First-principles data

half-Heusler LiZnP was studied in DFT (r2SCAN) (remark: signs depend on the cell's orientation), where its electronic contribution to the Pockels coefficient r<sub>41</sub> equals 2.55 pm/V. Within r2SCAN and r2SCAN+rVV10, half-Heusler LaPdBi (remark: signs depend on the cell's orientation) is found to have an electronic contribution to the Pockels coefficient r<sub>41</sub> of 6.06 pm/V. Within DFT (r2SCAN), BiAlO3 (Pmc21) (remark: signs depend on the cell's orientation) is found to have an electronic contribution to the Pockels coefficient r<sub>51</sub> of 0.00 pm/V, an electronic contribution to the Pockels coefficient r<sub>33</sub> of 1.05 pm/V, an electronic contribution to the Pockels coefficient r<sub>42</sub> of 1.43 pm/V, an electronic contribution to the Pockels coefficient r<sub>23</sub> of 1.40 pm/V and an electronic contribution to the Pockels coefficient r<sub>13</sub> of 0.00 pm/V.